Relaxed structures from a DFT study of an In vacancy near the interface of pseudomorphic In0.5Ga0.5As on InP(001)

They can include metastable forms and reference structures, such as a clean host or a free molecule. Learned potentials proposed many of the starting structures, and made any amorphous part.

A periodic cell (As112Ga48In143P80, charge -3), relaxed in HSE06:
383
Lattice="11.8138 11.8138 0 -11.8138 11.8138 0 0 0 35.5036" pbc="T T T"
As -1.535 1.569 0.76
As 1.534 4.339 0.76
As -7.442 7.473 0.756
As -1.532 7.471 0.758
As 4.372 7.473 0.758
As -4.372 10.248 0.756
As 1.536 10.244 0.757
As 7.442 10.248 0.758
As -7.444 13.383 0.758
As -1.534 13.379 0.759
As 4.375 13.38 0.758
As -4.375 16.155 0.758
As 1.534 16.156 0.759
As 7.444 16.152 0.758
As -1.536 19.291 0.757
As 1.532 22.063 0.758
In 0.003 0.006 2.213
In -5.905 5.907 2.203
In -0.003 5.901 2.213
In 5.901 5.903 2.211
Ga -8.86 8.863 2.248
Ga -2.953 8.859 2.248
In -5.909 11.814 2.203
In -0.001 11.806 2.206
In 5.913 11.818 2.211
Ga -2.956 14.767 2.25
Ga 2.956 14.768 2.249
In 0.001 17.729 2.206
Ga 2.949 2.949 2.259
Ga -2.949 2.958 2.259
Ga 2.951 8.854 2.256
Ga 8.863 8.867 2.256
As -1.593 4.447 3.7
As 4.302 4.452 3.696
As -4.306 7.361 3.685
As 1.6 7.353 3.695
As -1.591 10.346 3.694
As -7.508 10.36 3.685
As 4.312 10.357 3.687
As 10.214 10.368 3.695
As -10.22 13.274 3.7
As -4.313 13.272 3.689
As 1.599 13.266 3.686
As 7.512 13.27 3.696
As -1.598 16.269 3.686
As 4.313 16.263 3.689
As -4.311 19.178 3.687
As 1.591 19.189 3.694
In -5.907 8.861 5.138
In 0 14.768 5.14
In 0 2.954 5.189
Ga -2.954 5.908 5.196
Ga 2.93 5.883 5.215
In -0.006 8.832 5.166
In 5.907 8.861 5.157
Ga -8.86 11.813 5.196
Ga -2.955 11.809 5.176
Ga 2.954 11.809 5.187
Ga 8.884 11.839 5.215
In -5.923 14.759 5.158
In 5.923 14.776 5.158
Ga -2.953 17.726 5.187
Ga 2.956 17.726 5.176
In 0.007 20.704 5.166
As -4.303 4.418 6.639
As 4.32 7.385 6.626
As -4.319 10.329 6.62
As 1.588 10.318 6.626
As 7.494 10.337 6.626
As -7.51 13.303 6.639
As -1.583 13.294 6.62
As 4.328 13.293 6.623
As -4.327 16.242 6.623
As 1.584 16.241 6.62
As -1.588 19.217 6.626
As 4.319 19.206 6.62
As 1.581 4.416 6.672
As -1.565 7.351 6.655
As -10.248 10.371 6.656
As 10.233 13.305 6.672
In -5.892 5.914 8.086
In 5.891 5.895 8.118
Ga -2.955 8.838 8.084
Ga 2.934 8.827 8.119
Ga -8.858 8.883 8.084
Ga 8.88 8.895 8.119
In -5.921 11.808 8.086
In -0.001 11.801 8.095
In 5.924 11.827 8.118
Ga -2.961 14.765 8.093
Ga 2.962 14.771 8.093
In 0.002 17.735 8.095
In 0.088 0.125 8.214
Ga -2.87 3.043 8.191
In -0.088 5.783 8.214
Ga -8.943 14.679 8.191
As 4.289 4.429 9.554
As 1.588 7.33 9.557
As -4.3 7.371 9.561
As -1.588 10.319 9.555
As 4.314 10.329 9.551
As -7.513 10.35 9.561
As 10.226 10.391 9.558
As -4.324 13.291 9.554
As 1.595 13.287 9.552
As 7.526 13.292 9.554
As -1.594 16.249 9.552
As 4.325 16.244 9.554
As -4.314 19.207 9.551
As 1.589 19.216 9.555
As 1.404 1.718 9.796
As -1.403 4.19 9.796
Ga -2.872 5.81 10.923
Ga -8.941 11.912 10.923
In 0 8.809 11.017
In -5.906 8.861 10.998
In 5.907 8.861 11.037
Ga -2.958 11.804 11.007
Ga 2.959 11.803 11.026
In -5.941 14.768 11.017
In 0.001 14.768 11.017
In 5.942 14.768 11.017
Ga -2.958 17.733 11.026
Ga 2.959 17.732 11.007
In 0.001 20.726 11.017
Ga 2.872 5.81 11.11
Ga 8.943 11.912 11.11
As -1.392 1.71 12.236
As 1.393 4.199 12.236
As -4.294 4.437 12.479
As -1.582 7.324 12.476
As 4.308 7.363 12.473
As -4.321 10.338 12.483
As 1.582 10.327 12.478
As -10.231 10.399 12.476
As 7.507 10.359 12.473
As -7.519 13.286 12.479
As -1.587 13.28 12.481
As 4.332 13.283 12.48
As -4.331 16.253 12.48
As 1.588 16.256 12.481
As -1.581 19.209 12.479
As 4.322 19.198 12.483
In -0.09 0.124 13.84
Ga -2.868 2.867 13.823
Ga 2.869 3.041 13.823
In 0.09 5.785 13.84
In -5.889 5.894 13.937
Ga -2.934 8.828 13.895
Ga 2.957 8.84 13.93
Ga -8.879 8.895 13.895
Ga 8.858 8.883 13.93
In -5.924 11.828 13.937
Ga -2.961 14.772 13.921
Ga 2.961 14.765 13.921
In 5.893 5.914 13.969
In 0.002 11.801 13.959
In 5.922 11.809 13.969
In -0.001 17.735 13.959
As -1.592 4.401 15.361
As 4.289 4.402 15.392
As -4.306 7.401 15.406
As 1.58 7.368 15.378
As -7.507 10.322 15.406
As -1.601 10.303 15.407
As 4.307 10.314 15.414
As 10.234 10.354 15.378
As -10.221 13.321 15.361
As -4.314 13.31 15.41
As 1.597 13.31 15.412
As 7.526 13.321 15.392
As -1.596 16.226 15.412
As 4.315 16.226 15.41
As -4.306 19.222 15.414
As 1.602 19.233 15.406
In 0 2.954 16.846
Ga -2.929 5.883 16.812
Ga 2.954 5.908 16.831
Ga -8.884 11.84 16.812
Ga -2.953 11.81 16.84
Ga 8.86 11.815 16.831
Ga 2.954 17.727 16.84
In 0.007 8.832 16.87
In -5.907 8.861 16.878
In 5.907 8.861 16.899
Ga 2.956 11.809 16.852
In -5.924 14.776 16.878
In 0 14.768 16.895
In 5.925 14.76 16.878
Ga -2.955 17.727 16.852
In -0.006 20.704 16.87
As -4.365 4.522 18.328
As 1.531 4.517 18.323
As -1.537 7.285 18.328
As 4.369 7.292 18.338
As -10.277 10.438 18.328
As -4.374 10.426 18.335
As 1.528 10.416 18.329
As 7.445 10.43 18.338
As -7.448 13.2 18.328
As -1.536 13.198 18.337
As 4.377 13.204 18.334
As 10.283 13.206 18.323
As -4.376 16.332 18.334
As 1.536 16.338 18.337
As -1.528 19.12 18.329
As 4.375 19.11 18.335
In -0.004 0.006 19.922
In -2.95 2.95 19.876
In 2.948 2.957 19.876
In -5.902 5.903 19.924
In 0.003 5.902 19.922
In 5.905 5.907 19.932
In -8.864 8.867 19.878
In -2.951 8.854 19.878
In 2.952 8.859 19.886
In 8.86 8.862 19.886
In -5.913 11.818 19.924
In 0.001 11.807 19.929
In 5.908 11.814 19.932
In -2.957 14.768 19.885
In 2.956 14.767 19.885
In -0.002 17.728 19.929
P 1.47 1.498 21.392
P -1.472 4.409 21.392
P -4.436 7.404 21.393
P 1.468 7.402 21.395
P 7.378 7.404 21.396
P -7.379 10.317 21.393
P -1.474 10.313 21.394
P 4.434 10.317 21.396
P -4.439 13.31 21.394
P 1.47 13.31 21.393
P 7.379 13.313 21.394
P -7.38 16.222 21.395
P -1.471 16.225 21.393
P 4.437 16.225 21.394
P 1.472 19.222 21.394
P -1.47 22.132 21.395
In -2.953 5.905 22.843
In 2.952 5.906 22.845
In -8.863 11.815 22.843
In -2.955 11.812 22.844
In 2.952 11.814 22.847
In 8.86 11.814 22.845
In -2.954 17.72 22.847
In 2.953 17.722 22.844
In -0.001 2.953 22.88
In -5.908 8.86 22.88
In -0.001 8.858 22.882
In 5.906 8.86 22.883
In -5.91 14.767 22.882
In -0.001 14.767 22.88
In 5.907 14.767 22.882
In -0.001 20.676 22.882
P -4.426 4.438 24.347
P 1.48 4.437 24.347
P -1.484 7.376 24.347
P 4.423 7.376 24.347
P -10.332 10.345 24.347
P -4.427 10.343 24.347
P 1.48 10.344 24.347
P 7.388 10.345 24.347
P -7.391 13.283 24.347
P -1.483 13.283 24.345
P 4.424 13.284 24.347
P 10.331 13.284 24.347
P -4.426 16.25 24.347
P 1.481 16.251 24.345
P -1.482 19.191 24.347
P 4.424 19.191 24.347
In -0.001 0 25.818
In -2.954 2.954 25.817
In 2.952 2.954 25.817
In -5.908 5.907 25.818
In -0.001 5.907 25.818
In 5.906 5.907 25.818
In -8.861 8.861 25.818
In -2.955 8.86 25.818
In 2.952 8.86 25.818
In 8.859 8.861 25.818
In -5.908 11.814 25.818
In -0.002 11.814 25.818
In 5.906 11.814 25.818
In -2.955 14.767 25.817
In 2.952 14.768 25.817
In -0.001 17.721 25.818
P 1.474 1.477 27.297
P -1.477 4.431 27.297
P 4.43 4.43 27.297
P -4.433 7.384 27.298
P 1.474 7.384 27.297
P 7.381 7.384 27.297
P -7.383 10.337 27.298
P -1.477 10.338 27.297
P 4.43 10.338 27.297
P 10.337 10.337 27.297
P -4.433 13.29 27.297
P 1.474 13.291 27.297
P 7.381 13.291 27.297
P -1.477 16.244 27.297
P 4.43 16.245 27.297
P 1.474 19.198 27.297
In -0.001 2.954 28.772
In -2.954 5.908 28.773
In 2.952 5.907 28.773
In -5.908 8.861 28.773
In -0.001 8.861 28.772
In 5.906 8.861 28.772
In -8.862 11.814 28.773
In -2.954 11.814 28.773
In 2.952 11.814 28.772
In 8.859 11.814 28.773
In -5.908 14.768 28.772
In -0.001 14.768 28.772
In 5.906 14.768 28.772
In -2.955 17.721 28.772
In 2.952 17.721 28.773
In -0.001 20.674 28.772
P -1.483 1.484 30.247
P 1.481 4.424 30.247
P -7.39 7.391 30.248
P -1.483 7.392 30.247
P 4.424 7.391 30.247
P -4.426 10.331 30.248
P 1.481 10.331 30.248
P 7.387 10.331 30.247
P -7.39 13.298 30.247
P -1.483 13.298 30.248
P 4.424 13.298 30.247
P -4.426 16.238 30.247
P 1.48 16.238 30.248
P 7.387 16.238 30.247
P -1.483 19.205 30.248
P 1.48 22.144 30.247
In -0.001 0.001 31.709
In -2.954 2.955 31.745
In 2.952 2.954 31.745
In -5.908 5.908 31.709
In -0.001 5.907 31.709
In 5.906 5.908 31.709
In -8.862 8.861 31.745
In -2.954 8.861 31.745
In 2.953 8.861 31.745
In 8.859 8.862 31.745
In -5.908 11.815 31.709
In 0 11.815 31.709
In 5.906 11.815 31.709
In -2.954 14.768 31.745
In 2.952 14.768 31.745
In -0.002 17.721 31.709
P -1.471 4.451 33.2
P 4.435 4.452 33.2
P -4.436 7.363 33.2
P 1.471 7.362 33.2
P -7.379 10.359 33.2
P -1.471 10.358 33.2
P 4.436 10.358 33.2
P 10.341 10.359 33.2
P -10.344 13.271 33.2
P -4.437 13.271 33.2
P 1.471 13.27 33.202
P 7.377 13.27 33.2
P -1.472 16.265 33.202
P 4.435 16.265 33.2
P -4.437 19.178 33.2
P 1.469 19.178 33.2
In -0.001 2.954 34.664
In -2.953 5.907 34.709
In 2.951 5.905 34.71
In -5.907 8.861 34.662
In -0.001 8.859 34.662
In 5.906 8.861 34.665
In -8.862 11.815 34.709
In -2.954 11.815 34.707
In 2.954 11.814 34.709
In 8.861 11.817 34.71
In -5.909 14.767 34.663
In -0.001 14.768 34.664
In 5.908 14.769 34.663
In -2.955 17.722 34.71
In 2.953 17.721 34.707
In -0.001 20.677 34.663
